* Zr2CuGa2 (space group C2/m): r2SCAN V/N 17.5 Å3/atom
* Pd₃Te₂ (space group Ibam, orthorhombic): r2SCAN V/N 20.0 Å3/atom
* MgTiNi₁₄ (space group P4/mmm, tetragonal): r2SCAN V/N 11.1 Å3/atom
* Mg₅In₂Sn₄ (space group P2/m, monoclinic): r2SCAN V/N 25.0 Å3/atom